formula	system	functional	remark	isotropic ¹¹B hyperfine coupling a [MHz]	axial ¹¹B hyperfine coupling b (A∥ = a + 2b) [MHz]
hexagonal boron nitride	boron–nitrogen divacancy (V_B–V_N), at the measured lattice, charge -1, spin 1/2, about C2v symmetry, nucleus: B with 3 N at 1.44 to 1.47 Å, 3.81 Å from the atom with the most spin, mean of 2 alike	r²SCAN on HSE06 geometries	in a test radical the isotropic part was over 25% off the all-electron value	6.60	0.79